Simulation summary

1. samarium protactinium oxide (SmPaO<sub>4</sub>) [P4/mmm]: HSE (remark: 4f levels left out) computed E<sub>g</sub> (direct) 4.21 eV